Simulation summary

When the reaction Na-O + HF → Na-F + H-O of one molecule with one Na-O bond in Na₂Si₂O₅ with an amorphous structure (typical Na–O bond of 2.23 Å, with 5 O around the attacked Na and 1 Si plus 3 Na on the leaving O, at angles of 97°, 97° and 134° to the bond, after reaction) is calculated with r2SCAN+rVV10 (remark: a learned potential made the glass; other bonds change too; the molecule falls apart with no barrier; the attacked bond doesn't fully break), the Na–O distance (attacked atom to leaving atom) is 2.34 angstrom, the Na···F separation of the attacked centre and the guest molecule's F is 2.30 angstrom, the distance of the transferred hydrogen atom from the molecule's fluorine atom is 1.28 angstrom and the leaving O–transferred H separation is 1.09 angstrom.